First-principles data

Calculations on amorphous germanium-antimony-tellurium-selenium (12 at.% Ge, 11 at.% Sb, 50 at.% Te and 27 at.% Se) with r2SCAN+rVV10 (remark: a learned potential made the glass) yield a dens. of 5.264 g/cm³, a Young's modulus of 18.961 GPa, an average number of nearest neighbors per atom of 2.492, an average bond length d_avg of 2.661 angstrom and a ΔE_f of -0.031 eV atom⁻¹.
Calculations on a-IGZO (Ga:In:Zn = 74:16:10) with r2SCAN with HSE06's shift (remark: a learned potential made the glass) yield a n at 633 nm of 1.957.
Calculations on a-Si0.795C0.148N0.057:H (12 at.% H, ρ = 2.350 g/cm³) with r2SCAN+rVV10 (remark: a learned potential made the glass) yield a specific heat capacity in the harmonic approximation at 500 K of 0.943 J/g·K and a specific heat capacity in the harmonic approximation at 600 K of 0.986 J/g·K.
Calculations on amorphous germanium-phosphorus-selenium (15 at.% Ge, 12 at.% P and 73 at.% Se) with r2SCAN+rVV10 (remark: a learned potential made the glass; this method failed its lab check; its conductivities tend to be low) yield an Allen-Feldman thermal conductivity at 600 K of 0.141 W/m-K.